Calculated properties

| Formula | Case | Theory | Remark | Result |
|---|---|---|---|---|
| gas-phase reaction MoOCl4 + HOSiH2OSiH2OH → Mo(OSiH2OSiH2OH)(OH)Cl4 | second reactant: a molecular model of a pair of neighbouring silanols; surface modeled: silica | PW6B95-D3(BJ)//ωB97X-D3(BJ) (ωB97X-V for some structures) | not checked against measurements; a proton relay through the neighboring OH wasn't searched, and can be far lower | H(TS) − H(separated reactants) at 298 K on the singlet (S = 0) surface 81.7 kJ mol⁻¹ |
| decomposition of *CCHCHCHC to *CHCHCHC and *C on O-modified Ru(0001) (O adatom coverage 9.8 nm⁻²) | 1.02 nm² surface supercell | harmonic transition-state theory on rev-vdW-DF2 | this method missed its lab check on clean surfaces' barriers; the barrier may be too low, as DFT didn't follow the whole path | log10 of the rate constant of the forward reaction in s⁻¹ at 200 °C -15.4; log10 of the rate constant of the forward reaction in s⁻¹ at 300 °C -10.5; log10 of the rate constant of the forward reaction in s⁻¹ at 400 °C -7.1; log10 k_b (s⁻¹ per site, unit coverages) at 300 °C 3.2 |
| amorphous 2:3:1 indium-gallium-zinc oxide | metal with a share of the trapped electrons at interstitial H (charge -1; with two electrons trapped on metals) | LAK ΔSCF on r2SCAN geometries | not checked against measurements; a learned potential made the glass; some sites may ionize in a larger cell; some sites include a lasting rearrangement of the glass; most sites are probably less stable than at charge +1 | 1-standard-deviation spread of the Ga 2p XPS chemical shift over the 7 sites at which that atom is gallium 0.22 eV |
| W (110), bare | (cyclopentadienyl)tris(dimethylamido)hafnium adsorbed on a full inhibitor layer of pyrrole (bound by pyrrole → C4H4N* + ½ H2; 4.7 per nm²), cell footprint 1.48 nm², gas pressure set to 10 Pa | transition-state theory on r2SCAN+rVV10 | not checked against measurements; with estimated vibrations | common logarithm of the fraction of sites occupied by the intact molecule at equilibrium at 250 °C, disregarding reactions -5.9 |